First-principles data

Calculations on HfV3Ga2C2 (space group P3m1) with DFT (PBEsol) yield a lowest optical phonon at the zone centre (negative if imaginary) of 82.39 cm⁻¹, a resistivity from phonons at 300 K (in the basal plane) of 33.94 μΩ cm, a resistivity from phonons at 300 K (along c) of 53.87 μΩ cm, an electron-phonon coupling constant λ of 0.289 and an electrons' mean free path at 300 K of 5.147 nm. With DFT (PBEsol), we obtain for VMo3 (space group Immm) a density of states within about 0.4 eV of the Fermi level of 0.558 states/eV per atom. With DFT-LDA, we obtain for Ni6BiSb (space group Cmmm, no. 65) a density of states within about 0.4 eV of the Fermi level of 0.836 states/eV per atom. With HSE06 hybrid DFT, we obtain for Fr2Tl2I3Br (space group Pm) a volume of 51.3 Å³/atom.